1. LiTaIr2 in Fm-3m: r²SCAN DOS at E_F 0.054 per eV per atom
2. hexagonal Ga3Rh2NiZr3 in P-62m: r²SCAN DOS at E_F 0.49 per eV per atom
3. rhombohedral ZnNi3Ti4 in R-3m: r²SCAN DOS at E_F 0.89 per eV per atom
4. tetragonal Rh5V4 in I4/mmm: r²SCAN DOS at E_F 0.84 per eV per atom
5. LaMg3Ga2 in C2/m: r²SCAN DOS at E_F 0.33 per eV per atom
6. cubic Fe11Si5 in Pm-3m: r²SCAN DOS at E_F 0.53 per eV per atom
7. tetragonal Zn2Ag2La in I4/mmm: r²SCAN DOS at E_F 0.73 per eV per atom
8. tetragonal Fe5VNb2B2 in P4/mbm: r²SCAN DOS at E_F 0.39 per eV per atom
9. rhombohedral Zn2Au4CuCa in R-3m: r²SCAN DOS at E_F 0.31 per eV per atom
10. tetragonal RuLaGe2Si in I4mm: r²SCAN DOS at E_F 0.37 per eV per atom
11. orthorhombic Rh2Ni5Cr in Pbam: r²SCAN DOS at E_F 1.17 per eV per atom
12. rhombohedral SnRh4Mg2Y in R-3m: r²SCAN DOS at E_F 0.25 per eV per atom
13. monoclinic IrAg3Cl7 in Cm: r2SCAN+rVV10 DOS at E_F 0.44 per eV per atom
14. tetragonal InRuScY in P4mm: r²SCAN DOS at E_F 0.39 per eV per atom
15. Mg2Pt5Sn in Pbam: r²SCAN DOS at E_F 0.13 per eV per atom
16. monoclinic Pt2Pd2Rh in C2/m: r²SCAN DOS at E_F 1.23 per eV per atom
17. rhombohedral SnIn4CaS8 in R3m: r2SCAN+rVV10 DOS at E_F 0.22 per eV per atom
18. rhombohedral HfPa3Li4Se8 in R-3m: r²SCAN DOS at E_F 0.34 per eV per atom
19. tetragonal Zn4MgBa5 in P4/mmm: r²SCAN DOS at E_F 0.73 per eV per atom
20. orthorhombic CuNi2Ca6 in Immm: r²SCAN DOS at E_F 0.65 per eV per atom
21. tetragonal CuNi2Fe in I4/mmm: r²SCAN DOS at E_F 0.46 per eV per atom
22. SrAg5In2 in Immm: r²SCAN DOS at E_F 0.37 per eV per atom
23. trigonal Zn2Pt3Zr in P-3m1: r²SCAN DOS at E_F 0.33 per eV per atom
24. monoclinic Pd3Sr3Si in C2/m: r²SCAN DOS at E_F 0.40 per eV per atom
25. hexagonal GaInPt2Mg4 in P-6m2: r²SCAN DOS at E_F 0.30 per eV per atom
26. HfZr3BN3 in Pm-3m: r²SCAN DOS at E_F 0.29 per eV per atom
27. monoclinic ZnIrRh2 in Cm: r²SCAN DOS at E_F 0.97 per eV per atom
28. orthorhombic GaPd2Ce in Pnma: r²SCAN DOS at E_F 0.67 per eV per atom
29. hexagonal Al3Ga2Ba3 in P6_3/mmc: r²SCAN DOS at E_F 0.43 per eV per atom
30. ScTiFe2 in P4/mmm: r²SCAN DOS at E_F 0.98 per eV per atom
31. Ti3PtN in Imma: r²SCAN DOS at E_F 0.55 per eV per atom
32. hexagonal Ta9Co2S6 in P-62m: r²SCAN DOS at E_F 0.39 per eV per atom